Ba4PbSeI2 (P2/m), -1.5% biaxial strain in the (001) plane by DFT-r2SCAN → cell volume per atom 44 Å³ per atom